Simulation summary

DFT-r2SCAN gives Zr2CBi (R-3m) an absorptive part of the interband relative permittivity at 0.5 eV of 45, an absorptive part of the interband relative permittivity at 0.75 eV of 33, an absorptive part of the interband relative permittivity at 1 eV of 32, an absorptive part of the interband relative permittivity at 1.25 eV of 21, an absorptive part of the interband relative permittivity at 1.5 eV of 15 and an absorptive part of the interband relative permittivity at 2 eV of 17.